* baddeleyite (zirconia), F-Ge pair (F_O–Ge_Zr), charge -1, on the O site with 3 Zr at 2.05 to 2.16 Å: r2SCAN meta-GGA Bader charge on a single O atom at 3.6 Å from the defect centre, the lower of 2 distinct values there -1.37 e, average Bader charge of 2 O atoms 3.6 Å from the defect center (higher-valued of 2 types at that distance) -1.31 e, Bader atomic charge at a single O site (distance to defect centre: 3.8 Å) -1.36 e, average partial charge from Bader analysis of 2 oxygen atoms 5.0 Å away from the defect center -1.30 e